Simulation summary

Compound	Space group	Case	Method	Remark	Result
V-Pd compound VPd2	-	(100) film, t ≈ 12 Å, outermost Pd atoms replaced with Cu	HSE06 hybrid DFT	-	density of states within about 0.2 eV of the Fermi energy 0.495 states/eV per atom
Ba8Pd3Cu	R-3m	neutral Pd vacancy, 24-atom cell, from the pure elements	PET-MAD-S 1.6 (machine-learned potential)	-	formation enthalpy 1.35 eV
plutonium osmium boride PuOsB4	No. 65	Co substitutional on Os (CoOs), site fraction 1/4	PET-OMat-S (machine-learned potential)	not the ground state	substitution energy -0.15 eV
Ti2CSb	No. 166	(11-20) face, 9.6 Å thick film	HISS	-	work function 4.11 eV
ScAg3As2O7N	No. 8	dopants far apart	sX-LDA	doubtful: a hybrid seldom loses a moment, so this one has probably kept a false state from its start	calculated largest energy gap near the Fermi level 1.975 eV; calculated energy separation between the highest filled and lowest empty states 1.975 eV; net μ_spin per cell 0.000 μB; max. atomic spin moment m_s 0.724 μB
Y2Ga2Se	R-3m	(11-20) surface, 6.1 Å film	DFT-LDA	-	work function 3.97 eV
Ta-Cu-Ga compound TaCuGa2	No. 123	Cd substitutional on Ga (CdGa), site fraction 1/16	r2SCAN meta-GGA	-	lattice parameter along the a axis 3.937 Å; lattice constant c 3.799 Å; average nearest-neighbor distance at the 12-coordinate dopant site 2.786 Å; relative change in mean atomic volume 1.189 %
ordered Ta1.75Nb0.25N	No. 156	neutral Ta vacancy (VTa) (site 5 of 7), 48-atom supercell	HISS	-	density of states within about 0.4 eV of the Fermi energy 0.335 states/eV per atom
barium scandium lead oxide Ba3ScPb2O9	No. 164	neutral Ba vacancy (VBa) (site 2 of 2), 30-atom supercell	r2SCAN meta-GGA	-	density of states within about 0.4 eV of the Fermi energy 0.852 states/eV per atom
Ca-Bi compound CaBi	No. 123	(110) face, 5.2 Å thick film	DFT (PBEsol)	-	density of states within about 0.2 eV of the Fermi energy 1.172 states/eV per atom
titanium platinum silicide Ti3Pt4Si4	No. 12	-	HSE06 hybrid DFT	-	density of states within about 0.4 eV of the Fermi energy 0.280 states/eV per atom
Zr-Co-Al-Sn compound Zr3CoAl3Sn2	No. 157	neutral Al vacancy (VAl), 27-atom supercell	DFT-LDA	-	net μ_spin per cell 0.000 μB; max. atomic spin moment m_s 0.000 μB
vanadium cobalt nickel silicide VCoNi2Si5	No. 44	-	DFT (PBEsol)	doubtful: the average over energy may be far from the value at the Fermi level itself, and can even change the other way	density of states within about 0.2 eV of the Fermi energy 0.364 states/eV per atom
Ag2SbTe2Se	No. 36	(010) face, 10.8 Å thick film	r2SCAN meta-GGA	-	surface energy σ 0.13 J/m^2
Mo-Mn-Fe-Al compound MoMnFeAl	No. 216	(110) face, 8.2 Å thick film	rMS-RPBEl	-	work function 4.59 eV
Y-Rh-Pd compound Y2RhPd	No. 123	Ni substitutional on Pd (NiPd), site fraction 1/8	r2SCAN meta-GGA	-	density of states within about 0.4 eV of the Fermi energy 0.538 states/eV per atom
Ta2WCN2	P1	neutral W vacancy, 36-atom cell, from the pure elements	HSE06 hybrid DFT	doubtful: it includes the strain energy of another functional's geometry	formation enthalpy 4.24 eV
Cr-Fe-Al compound Cr2FeAl	No. 216	(110) face, 4.0 Å thick film	DFT (PBEsol)	doubtful	density of states within about 0.2 eV of the Fermi energy 0.938 states/eV per atom; spin polarization near the Fermi level -14.35 %; max. atomic spin moment m_s 2.086 μB
Ba-Ca-Al-Sn compound Ba4CaAl5Sn	No. 187	neutral interstitial Ba (Ba_i), 33-atom supercell, elemental reference states	DFT (PBEsol)	-	formation enthalpy 2.05 eV
TiPt4S3Se7	No. 156	As substitutional on S (AsS) (site 1 of 3), site fraction 1/9	r2SCAN meta-GGA	doubtful: it includes the strain energy of another functional's geometry	substitution energy 0.47 eV
Sr2Fe2OSe2F2	I4/mmm	-	r2SCAN meta-GGA	-	formation energy per atom -2.32 eV atom⁻¹
manganese platinum silicide MnPt7Si2	No. 139	(100) face, 5.9 Å thick film	DFT (PBEsol)	not the ground state	density of states within about 0.2 eV of the Fermi energy 0.607 states/eV per atom; spin polarization near the Fermi level 11.87 %; max. atomic spin moment m_s 4.066 μB
ZrTa4C5	I4/mmm	W substituting for Ta (site 2 of 2), 1 in 20	DFT (PBEsol)	-	substitution energy 1.72 eV
InSbS3	C2/m	-	r2SCAN+D3(BJ)-ATM	-	formation energy per atom -0.52 eV atom⁻¹
scandium niobium silicide ScNbSi	No. 129	(100) face, 5.8 Å thick film	MVS	-	work function 3.74 eV
rhombohedral perovskite potassium niobate	-	Zr substitutional on K (ZrK), site fraction 1/7	DFT (PBEsol)	-	substitution energy -0.36 eV
HfZrCTe	P-3m1	Ti substituting for Hf, 1 in 8	DFT (PBEsol)	-	density of states within about 0.4 eV of the Fermi energy 0.269 states/eV per atom
TaMo10	C2/m	-	PET-OMat-S (machine-learned potential)	-	atomic volume 16.0 Å3/atom
thallium indium bromide TlInBr3	No. 146	Al substitutional on Tl (AlTl) (site 1 of 2), site fraction 1/6	DFT-LDA	doubtful: it includes the strain energy of another functional's geometry	substitution energy 1.23 eV
C3Se2Cl4	No. 11	neutral Cl vacancy (VCl) (site 3 of 3), 36-atom supercell	MGGAC	-	net μ_spin per cell 1 μB; max. atomic spin moment m_s 0.503 μB
magnesium acetylide	No. 136	(110) face, 11.1 Å thick film	PET-MAD-S 1.6 (machine-learned potential)	-	surface energy σ 0.82 J/m^2
W2RuPt	I4/mmm	(100) surface, 5.8 Å film	BEEF-vdW	-	density of states within about 0.2 eV of the Fermi energy 1.089 states/eV per atom